Computed values

LAK on r2SCAN geometries run on InGaZnO4 (amorphous), In atom (bonded to 5 O; 3.92 Å from the defect) at interstitial H (charge -1; as H on metal; nearest metals Zn at 1.6 Å, Zn at 1.8 Å, Ga at 2.6 Å, Zn at 2.7 Å and In at 3.2 Å) (remark: such values missed their lab check, which had only other elements; a learned potential made the glass; usually not the lowest form at this charge; the sign means little, as η is near 1) finished: nuclear quadrupole interaction constant C_Q(¹¹⁵In) = 154 MHz
ωB97M-V/SMD//B3LYP-D4 run on SiF3-N(SiH3)2 + N(CH3)4⁺/OH⁻ reaction in water (Si–N cleavage, silicon nitride cluster model), associative alternative to the most favorable pathway found, 1 M etchant as a preformed complex, 3 added explicit waters (remark: this method missed its lab check; rough, as a constrained structure stands in for a saddle; ωB97M-V's Si-N barriers are far below those from measured etch rates) finished: effective activation Gibbs energy at 25 °C (maximum rise above the lowest preceding minimum, reactants included) = 87.3 kJ/mol
r2SCAN-D4//ωB97X-D3(BJ) run on gas-phase silylation reaction SiCl(CH3)3 + Si2H6 → CH3Si(CH3)2SiH3 + SiH3Cl (remark: not checked against measurements) finished: enthalpic barrier at 298 K from infinitely separated reactants along the singlet reaction path = 250.4 kJ/mol
r2SCAN ΔSCF on r2SCAN+rVV10 geometries run on α-cristobalite SiO2(101) slab with single (Q3) silanols at a coverage of 4.9 nm⁻², Zr atom (in C9H17N2O3Zr; bonded to 2 N and 5 C, and to O of the surface) of the adsorbed product of the step O-Zr(C5H5)(NMe2)2* + O3 → O-Zr(C5H5)(NMe2)(NMeCH2-OOOH)* (earlier: ZrCp(NMe2)3 binds at O-H and loses NMe2 as HNMe2), surface concentration Γ = 0.61 nm⁻² (remark: its lab check passed, but had no case like this; its calibration, in a metal, may not carry over; the product may have lower forms; less sure for a transition metal in a compound) finished: Zr 3d5/2 XPS peak position on a binding-energy scale zeroed at the adsorbate-free surface's vacuum level and calibrated with one measured line = 186.81 eV
r2SCAN+rVV10 run on a 3-atom Ir cluster on monolayer MoS2 (remark: this method missed its lab check; reactions weren't searched for, so a lower one may exist) finished: ΔE (surface-bond-breaking vs lowest-energy intact configuration) = -1.06 eV
optB88-vdW//r2SCAN+rVV10 run on non-crystalline HfO2 with 6.7 surface OH groups per square nanometer, reaction O-H* + HfCl4 → O-HfCl3* + HCl at a full inhibitor layer of butylamine (bound by BuNH2 + OH* → C4H10N* + H2O; 4.2 per nm²), 1.19 nm² supercell (remark: not checked against measurements; one patch of a glass that a learned potential made) finished: overall energy change of reaction from isolated reactants to isolated products = -0.37 eV
r2SCAN+rVV10 run on La_Hf at the 180° domain wall on (100) in polar orthorhombic Hf0.5Zr0.5O2 (space group Pca2_1), with the tetragonal pattern reversed and the polar layers in register, cations ordered in planes that alternate along c, charge -1, defect at (0, 0, 0) of the non-polar parent's cell, one defect per 51 Å² of wall, wall moving with oxygen crossing the cation plane (remark: not checked against measurements; the wall slides freely from some places; uncorrected for its images' field, which can attract the wall) finished: E_a for domain-wall motion past the defect (overall, easy direction) = 0.493 eV, E_a for domain-wall motion past the defect (overall, hard direction) = 0.561 eV
HSE06 ΔSCF on r2SCAN geometries run on amorphous In-Ga-Zn oxide (In:Ga:Zn = 1:2:1), In atom (with a share of the trapped electrons; neighbours O at 2.16, 2.34, 2.40 and 2.64 Å; nearest metal Ga at 2.94 Å; 2.52 Å from the defect) at an O vacancy holding one H (charge -1; as H on metal; the missing O was bonded to 1 In and 2 Ga; nearest metals Ga at 1.9 Å, In at 2.5 Å, Ga at 2.7 Å, In at 3.0 Å and In at 3.6 Å) (remark: not checked against measurements; a learned potential made the glass; metals trap two of the electrons, and in HSE06 such forms are almost never as stable as charge +1; includes a lasting rearrangement of the glass; without the cell's charged background, about 0.2 eV higher per unit of positive charge) finished: core-electron binding energy shift ΔCEBE of In 3d from the In mean in the defect-free film = -0.77 eV
harmonic transition-state theory on optB88-vdW//rev-vdW-DF2 run on the reaction Mo(CH2CHCH2)Cp(CO)2* → Mo(CH2CHCH)Cp(CO)2* + H* on Mo(110) precovered with 1.7 (Cp) per nm², 1.75 nm² cell (remark: the same calculation in rev-vdW-DF2 missed its lab check on clean surfaces' barriers; no saddle, as the path falls straight to the products; may be too fast, as any rise to the separated fragments isn't counted) finished: log10 of the reactive sticking coefficient at 300 °C, neglecting site blocking by the layer = 0.0
r2SCAN-D4//ωB97X-D3(BJ) run on gas-phase reaction Al(CH3)3 + HOSiH2OSiH2OH → Al(OSiH2OSiH2OH)(CH3)2 + CH4, path: proton relay through the neighboring OH; second reactant: a molecular model of a pair of neighbouring silanols; surface modeled: silica (remark: not checked against measurements; the direct proton transfer may be lower) finished: enthalpic barrier at 298 K from infinitely separated reactants along the singlet reaction path = -49.0 kJ/mol
r2SCAN + T-matrix and Boltzmann transport run on beta-carborundum, barium dopant on a silicon site (Ba(Si)), defect density 1e20 cm-3, +2 charge state, 4 unpaired spins, electron-phonon scattering not included (remark: this method missed its lab check on dopants that give free carriers; the defect's scattering is probably a little low; leaves out scattering by the defect's spin or reorientation; may not be converged in the phonon mesh) finished: phonon thermal conductivity at 200 K = 208 W/(m K), phonon thermal conductivity at 400 K = 146 W/(m K), phonon thermal conductivity at 600 K = 111 W/(m K)
CCSD(T)//ωB97X-D3(BJ) run on ionizing electron–Mo(C4H6)(CO) collision in the gas phase that yields the Mo(C4H6) cation, a neutral CO fragment and 2 free electrons, ligand: butadiene (remark: not checked against measurements; some of this molecule's thresholds have a large triples correction) finished: reaction threshold energy from thermochemistry at 0 K = 7.97 eV
HSE06-D3(BJ)//r2SCAN+rVV10 run on AlN(10-10) with each surface Al terminated by one F and each surface N by one H, etch step *AlF + *NH + HF(g) + HF(g) → *AlF-F + *NH-H + HF(g) (HF splitting its H-F bond over AlF and NH, with a second HF as the proton's relay), 0.93 nm² surface cell (remark: not checked against measurements) finished: E_coads (both molecules before reaction, negative when bound) = -0.92 eV, relative energy of the separated products (separated reactants = 0) = 1.45 eV, overall reaction energy at the best site identified (reactants and products both separated) = 1.01 eV, final-state energy relative to the separated reactants (products still adsorbed) = 0.93 eV
ωB97M-V/SMD//B3LYP-D4 run on second transition state in the aqueous cleavage of the Si-N bond of Si(NH2)3-N(SiH3)2 (a cluster model of silicon nitride) by HF2⁻ with NH4⁺, 3 further explicit waters, etchant at 1 mol/L, its parts already together, associative path; at this point: 2 H transfers finished: Wiberg bond index (WBI) for the Si-N bond to the departing group = 0.73, net atomic charge of the silicon centre from intrinsic atomic orbitals = 1.77 e, leaving-nitrogen IAO charge = -1.32 e
HSE06-D3(BJ) on r2SCAN+rVV10 geometries run on a parallel bilayer of WSi2N4 in AbBcBbA AbBcBbA stacking, sites lettered from the bottom, anions in capitals (remark: not checked against measurements; sensitive to the layer spacing, which this method didn't relax) finished: energy relative to AbBcBbA BcCaCcB stacking = 92.59 meV per unit cell
RPBE run on P substituting for Ti at the coincidence interface of C54 TiSi2(001) with Ti-terminated TiN(111), interfacial area of 1.38 nm² per solute, 7:19 surface-cell matching, rotated 4.2°, strains of -3.1% and -3.6% applied to TiN, a the shortest and c the longest lattice axis (remark: not checked against measurements; an idealized interface, with no sites tried inside the TiN; the host has moments that may be an artifact; the interface was relaxed in a higher electronic state) finished: solute segregation energy to the energetically preferred site from a substitutional site in bulk TiSi2 (negative if bound) = -3.30 eV
HSE06-D3(BJ)//r2SCAN+rVV10 run on hydroxylated monoclinic ZrO2 (-111) surface with a bridging OH density of 4.5 nm⁻², reaction Ru(tmm)(CO)3 → Ru(tmm)(CO)2* + CO (Ru(tmm)(CO)3 = tricarbonyl(trimethylenemethane)ruthenium) at a full inhibitor layer of butanal (bound by butanal + H* → C4H9O*; 3.0 per nm²), less one molecule per cell,, 1.33 nm² supercell (remark: not checked against measurements) finished: transition-state energy relative to the separated reactants = 0.93 eV, ΔE‡ (from the adsorbed state) = 1.97 eV, transition-state energy difference between the inhibited and uninhibited surfaces (inhibited − uninhibited, each at its best site) = 0.22 eV, ΔE_r for forming the adsorbed products from the non-interacting reactants = 0.70 eV, overall energy change of reaction from isolated reactants to isolated products = 0.58 eV
scalar-relativistic r2SCAN run on an isolated pair of neutral Ne and Lu atoms, lowest electronic state found, positive if the Lu end is positive finished: electric dipole moment at an internuclear distance of 0.25 Å = -1.65 D, electric dipole moment at an internuclear distance of 0.3 Å = -1.70 D, electric dipole moment at an internuclear distance of 0.35 Å = 0.46 D, electric dipole moment at an internuclear distance of 0.4 Å = 1.72 D, electric dipole moment at an internuclear distance of 0.45 Å = 1.75 D, electric dipole moment at an internuclear distance of 0.5 Å = 1.70 D
PBEsol run on Cu substituting for Ru at the metastable form of the coincidence interface of RuAl(110) with O-terminated α-quartz SiO2(0001), one solute atom per 1.26 nm², matched at 10:6 surface cells, rotated by 0°, SiO2 strained by 1.1% and -1% (remark: the same calculation in r2SCAN missed its lab check; an idealized interface, with no sites tried inside the SiO2; the partner has distorted; the clean interface may be only metastable; the fracture surfaces are metastable; the interface was relaxed in a higher electronic state; the conductor would break within itself first; the bare oxygen-rich face may have a lower form) finished: change in ideal work of separation per segregant atom, Rice-Wang thermodynamic model, segregant on the RuAl fracture surface (negative if embrittling) = 0.29 eV
r2SCAN with half a core hole run on a-InZnO (In:Zn = 1:3), O atom (neighbours In at 2.04 Å (which has 5 O), Zn at 2.04 Å (4 O), Zn at 2.05 Å (5 O), Zn at 2.43 Å (5 O), Zn at 2.45 Å (5 O)), sample 2, generated by quenching, no defect introduced, smeared by 1 eV, energy axis anchored to the peak position measured for ZnO (remark: such values missed their lab check; a learned potential made the glass) finished: onset energy of the oxygen K-edge NEXAFS spectrum at the 0.25 Mb level = 530.96 eV, spectral centroid E_c of the oxygen K-edge absorption in the range 528 to 548 eV = 538.21 eV, energy position E_max of the only O K-edge XAS maximum = 534.7 eV
rev-vdW-DF2 run on TiCl4 molecule adsorbed on the bare (001) facet of W2N in the tetragonal β-Mo2N structure, undissociated, 0.68 molecules/nm² (remark: the same calculation in r2SCAN+rVV10 missed its lab check; the surface is metastable, as it has a lower form) finished: E_ads (negative for stable adsorption) = -4.80 eV
PBEsol ΔSCF on HSE06 geometries run on HfO2 on Si(001), Si atom (bonded to 2 O at 1.65 to 1.66 Å and 2 Si at 2.34 to 2.38 Å; 0.5 Å into the Si from the interface) in a stack (remark: atoms' shifts narrowly missed their lab check; one small model of the interface; the frozen core made Si's shifts 12% too large in test molecules) finished: ΔBE(Si 2p) vs. the mean in the Si interior = 1.49 eV, initial-state Si 2p core-level shift with respect to the average line position in the Si interior = 0.92 eV, total minus initial-state Si 2p core-level shift (both relative to the mean line inside the Si) = 0.57 eV
r2SCAN+rVV10 run on (10-10)-oriented GaN with one Ga–OH bond per surface Ga and one N–H bond per surface N, etch step *Ga + *NH2 + HF(g) → *Ga-F + NH3(g) (HF turning NH2 into NH3; once the site has reacted with 1 HF), 0.99 nm² surface cell finished: change in outward dipole moment per cell after the reaction step and removal of any gaseous product, relative to the surface before the step = -0.03 e Å
r2SCAN on HSE06 geometries run on Si (elemental silicon), nitrogen–platinum defect pair (N(Si)–Pt(Si)), charge 0, spin 1/2, about C1 symmetry, nucleus: N with 3 Si at 1.88 Å and 1 Pt at 2.48 Å, part of the defect, 2.48 Å from the atom with the most spin (remark: this charge is never the stable one; in a test radical the isotropic part was over 25% off the all-electron value) finished: a_iso(¹⁴N) = 0.65 MHz, nitrogen-14 anisotropic hyperfine parameter (A∥ − a)/2 = 0.96 MHz
PBE0-D3(BJ) run on gaseous Pt(iPr-amd)2, iPr-amd: N,N'-diisopropylacetamidinato finished: shortest Pt-N distance, centre to ligand = 2.031 Å, longest Pt–N distance from central atom to ligand = 2.062 Å, central Pt atomic charge from intrinsic atomic orbitals = 0.61 e, q_Bader(Pt), central atom = 0.71 e
LC-ωPBE-D3(BJ)/SMD//B3LYP-D4 run on wet-etch step in which HF and H3O⁺ in water jointly break the Si-O bond of the SiO2 cluster model Si(OSiH3)2(OH)-OH, 1 M pre-complexed etchant, +3 explicit H2O, associative route (remark: this method missed its lab check) finished: G(reactant complex) − G(separated reactants) at 25 °C = 24.5 kJ/mol, activation free energy ΔG‡ from the isolated reactants to TS1 at 25 °C (H transfer with formation of the Si-F bond) = 76.3 kJ/mol, relative Gibbs energy of intermediate 1 (adduct, 25 °C, separated reactants = 0) = 51.0 kJ/mol, relative free energy at 25 °C of the adduct formed as the second intermediate, with the sum of the isolated reactants set to zero = 37.3 kJ/mol, Gibbs free energy change for forming the third intermediate (adduct) from the isolated reactants at 25 °C = 40.8 kJ/mol, G_rel of the 4th intermediate (adduct, 25 °C, separated reactants as reference) = 27.5 kJ/mol
LAK on r2SCAN geometries run on a-InZnO (In:Zn = 1:1), In atom (bonded to 5 O; 2.59 Å from the defect) at interstitial H (charge -1; as a hydroxyl; nearest metals Zn at 2.4 Å, Zn at 2.5 Å, In at 2.5 Å, In at 2.6 Å and In at 2.7 Å) (remark: such values missed their lab check, which had only other elements; a learned potential made the glass; it may ionize in a larger cell; metals trap two of the electrons, and in HSE06 such forms are almost never as stable as charge +1; includes a lasting rearrangement of the glass) finished: nuclear quadrupole interaction constant C_Q(¹¹⁵In) = -131 MHz
transition-state theory on r2SCAN-D4//PBE0-D3(BJ) run on gas-phase reaction BiH2(NMe2) → BiH + HNMe2 (remark: not checked against measurements; the products need a change of spin) finished: log10 k∞ (s⁻¹) at 200 °C = -0.8, log10 k∞ (s⁻¹) at 300 °C = 1.6, log10 k∞ (s⁻¹) at 400 °C = 3.3
r2SCAN run on amorphous In-Ga-Zn oxide (In:Ga:Zn = 1:3:2), Zn atom (neighbours O at 1.94, 1.94, 1.98 and 2.07 Å; nearest metal Ga at 2.97 Å; 2.38 Å from the defect) at interstitial H (charge +1; as a hydroxyl; nearest metals Zn at 2.4 Å, Zn at 2.5 Å, In at 2.6 Å, Zn at 2.7 Å and Zn at 3.0 Å) (remark: not checked against measurements; a learned potential made the glass; without the cell's charged background, about 0.2 eV higher per unit of positive charge; with the core hole its sign may differ) finished: Zn 1s binding energy shift in the initial-state approximation, relative to the Zn mean in the pristine film = 0.18 eV, initial-state Zn 1s core-level binding energy shift relative to the same atom in the defect-free structure = 0.38 eV
HSE06-D3(BJ)//r2SCAN+rVV10 run on amorphous Si3N4, surface groups: 4.3 NH2/nm² + 4.3 NH/nm², reaction N-H* + SiCl4 → N-SiCl3* + HCl, 1.16 nm² supercell (remark: r2SCAN+rVV10 missed its lab check on barriers; includes a surface proton's move; its edge-sharing tetrahedra may be unusually reactive; one patch of a glass that a learned potential made; the slab has a lower form) finished: ΔE‡ (from the adsorbed state) = 0.75 eV
r2SCAN with half a core hole run on amorphous phase of In-Ga-Zn-O with 2:2:1 cation stoichiometry, O atom (of a hydroxyl; neighbours Zn at 1.99 Å (which has 4 O), In at 2.17 Å (5 O), In at 2.59 Å (6 O); H at 1.010 Å; 1.01 Å from the defect) at interstitial H (charge +1; as a hydroxyl; nearest metals Zn at 2.4 Å, In at 2.6 Å, In at 2.7 Å, Zn at 2.8 Å and Ga at 2.9 Å), 1 eV line broadening, absolute energy scale set by the measured peak of ZnO (remark: not checked against measurements; a learned potential made the glass) finished: O K-edge absorption cross section at the 1st of 2 peaks = 0.75 Mb, O K-edge absorption cross section at the 2nd of 2 peaks = 1.29 Mb
r2SCAN+rVV10//rev-vdW-DF2 run on bond scission of adsorbed CH3C(CH)OH that gives CH2C(CH)OH* and H* on ruthenium (10-11) (remark: the same calculation in rev-vdW-DF2 missed its lab check) finished: reaction barrier measured from the adsorbed reactant = 0.63 eV